Simulation summary

According to r2SCAN+D3(BJ), monoclinic TaScSr2O6 (C2/c, No. 15) (+0.5% biaxial strain in the (001) plane) has an energy relative to the unstrained cell of 0.554 meV/atom and a mean in-plane stress, positive in tension of 1.447 GPa.

According to EAM (force field), monoclinic Mo5W2 (C2/m, No. 12) (-1.5% uniaxial strain along [001]) has an energy relative to the unstrained cell of 3.991 meV/atom and a uniaxial stress, positive in tension of -5.404 GPa.

At the DFT (r2SCAN) level, HfZrN2 (P-6m2) (-3% uniaxial strain along [0001], other dimensions held) (remark: doubtful) shows an energy relative to the unstrained cell of 20.50 meV/atom.

According to DFT-LDA, rutile MgF2 (P42/mnm, No. 136) (-0.5% biaxial strain in the (001) plane) has an energy relative to the unstrained cell of 0.332 meV/atom and a mean in-plane stress, positive in tension of -1.007 GPa.

According to DFT-LDA, GaAlNP (P3m1) (+1% uniaxial strain along [0001]) has an energy relative to the unstrained cell of 0.977 meV/atom and a uniaxial stress, positive in tension of 2.235 GPa.

According to PET-MAD-S 1.6 (machine-learned potential), tetragonal LiKHI (P4mm, No. 99) (-1.5% biaxial strain in the (100) plane) has an energy relative to the unstrained cell of 1.598 meV/atom and a mean in-plane stress, positive in tension of -0.654 GPa.

At the DFT (PBE) level, monoclinic ordered MgSe0.4Te0.6 (C2/m, No. 12) (+2.25% shear strain between [100] and [010]) shows an energy relative to the unstrained cell of 1.268 meV/atom and a shear stress of 0.741 GPa.

At the DFT (PBEsol) level, tetragonal ordered CuIn0.5Ga0.5Se2 (I-4, No. 82) (+1.5% shear strain between [001] and [100]) shows an energy relative to the unstrained cell of 0.541 meV/atom and a shear stress of 0.516 GPa.

At the EAM (force field) level, rhombohedral Cu6Au (R-3m, No. 166) (-0.5% uniaxial strain along [0001]) shows an energy relative to the unstrained cell of 0.168 meV/atom and a uniaxial stress, positive in tension of -0.841 GPa.

At the DFT (PBEsol) level, rhombohedral AlInO3 (R3c, No. 161) (+1% biaxial strain in the (11-20) plane, other dimensions held) shows an energy relative to the unstrained cell of 2.221 meV/atom and a mean in-plane stress, positive in tension of 3.894 GPa.

At the DFT (PBEsol) level, corundum-type Ga2O3 (-2.4% biaxial strain in the (0001) plane) shows an energy relative to the unstrained cell of 16.80 meV/atom and a mean in-plane stress, positive in tension of -11.83 GPa.

According to GFN1-xTB (tight binding), 4H-SiC (+0.75% biaxial strain in the (0001) plane) has an energy relative to the unstrained cell of 1.916 meV/atom and a mean in-plane stress, positive in tension of 3.583 GPa.

At the r2SCAN+D3(BJ) level, cubic PbSiO3 (Pm-3m, No. 221) (+4.5% shear strain between [001] and [110]) shows an energy relative to the unstrained cell of 14.79 meV/atom and a shear stress of 10.52 GPa.

At the DFT (PBEsol) level, Ge2ZrSnO6 (R3m) (+2% biaxial strain in the (10-10) plane) shows an energy relative to the unstrained cell of 5.429 meV/atom and a mean in-plane stress, positive in tension of 3.260 GPa.

At the MACE-MPA-0 (machine-learned potential) level, orthorhombic ordered TiGa0.25Al0.75 (Pmmm, No. 47) (+1.5% biaxial strain in the (010) plane, other dimensions held) shows an energy relative to the unstrained cell of 6.432 meV/atom and a mean in-plane stress, positive in tension of 4.153 GPa.

At the DFT (PBEsol) level, Hf2Ti3N5 (C2/m) (-1.6% biaxial strain in the (001) plane) (remark: doubtful) shows an energy relative to the unstrained cell of 9.954 meV/atom.

According to SevenNet-l3i5+D3(BJ) (machine-learned potential), In2SeS (P-6m2) (+1.6% biaxial strain in the (0001) plane) has an energy relative to the unstrained cell of 3.988 meV/atom and a mean in-plane stress, positive in tension of 1.390 GPa.

At the r2SCAN+D3(BJ) level, trigonal ordered In0.5Ga0.5Se0.75Te0.25 (P3m1, No. 156) (+1.5% shear strain between [1-100] and [0001]) shows an energy relative to the unstrained cell of 0.187 meV/atom and a shear stress of 0.134 GPa.

According to SevenNet-l3i5 (machine-learned potential), Nb3Te4 (P63/m) (+0.5% biaxial strain in the (0001) plane) has an energy relative to the unstrained cell of 0.272 meV/atom and a mean in-plane stress, positive in tension of 0.327 GPa.

According to rev-vdW-DF2, trigonal Sc2Ge2Te5 (P-3m1, No. 164) (+2.4% biaxial strain in the (0001) plane, other dimensions held) has an energy relative to the unstrained cell of 9.019 meV/atom and a mean in-plane stress, positive in tension of 2.064 GPa.

At the DFT (PBE) level, trigonal ordered Hg0.5Zn0.5Se (P3m1, No. 156) (-0.8% biaxial strain in the (10-10) plane) shows an energy relative to the unstrained cell of 0.997 meV/atom and a mean in-plane stress, positive in tension of -0.627 GPa.

According to PET-OMAD-S (machine-learned potential), rhombohedral Ni3S2 (R32, No. 155) (-2.4% uniaxial strain along [11-20]) has an energy relative to the unstrained cell of 3.633 meV/atom and a uniaxial stress, positive in tension of -3.808 GPa.

At the DFT (PBE) level, cubic PbCsCl3 (-1.6% biaxial strain in the (111) plane) shows an energy relative to the unstrained cell of 1.373 meV/atom and a mean in-plane stress, positive in tension of -0.375 GPa.

According to PET-OMat-S (machine-learned potential), sinoite (Si2N2O) (-1% uniaxial strain along [100]) has an energy relative to the unstrained cell of 1.086 meV/atom and a uniaxial stress, positive in tension of -2.853 GPa.

At the DFT-LDA level, tetragonal ordered MnGa0.5Al0.5Ge (P4mm, No. 99) (-1.6% biaxial strain in the (110) plane) (remark: doubtful: it includes the strain energy of another functional's geometry) shows an energy relative to the unstrained cell of -4.729 meV/atom.

According to DFT (r2SCAN), MgHgSeTe (R3m) (-1.5% uniaxial strain along [1-100]) has an energy relative to the unstrained cell of 0.938 meV/atom and a uniaxial stress, positive in tension of -0.638 GPa.

At the MACE-MPA-0 (machine-learned potential) level, Ge5SiN8 (I-4) (+6.75% shear strain between [100] and [001]) shows an energy relative to the unstrained cell of 21.38 meV/atom and a shear stress of 8.950 GPa.

According to DFT (PBEsol), a sheet of GaSe (+0.8% biaxial strain in its plane) has an energy relative to the unstrained cell of 0.910 meV/atom and a mean in-plane stress, positive in tension of 0.728 N/m.

At the MACE-MPA-0 (machine-learned potential) level, monoclinic Mo2Nb2Ta2C3 (C2/m, No. 12) (-3% biaxial strain in the (001) plane) shows an energy relative to the unstrained cell of 38.89 meV/atom and a mean in-plane stress, positive in tension of -15.76 GPa.

At the PW91 level, monoclinic GeSi2 (C2/m, No. 12) (+3% biaxial strain in the (001) plane, other dimensions held) shows an energy relative to the unstrained cell of 21.65 meV/atom and a mean in-plane stress, positive in tension of 4.978 GPa.

According to GFN1-xTB (tight binding), hcp Ru (P63/mmc) (+2.25% biaxial strain in the (0001) plane, other dimensions held) has an energy relative to the unstrained cell of 22.00 meV/atom and a mean in-plane stress, positive in tension of 9.756 GPa.

At the DFT (PBE) level, rock-salt AgCl (+3% biaxial strain in the (110) plane, other dimensions held) shows an energy relative to the unstrained cell of 9.414 meV/atom and a mean in-plane stress, positive in tension of 2.261 GPa.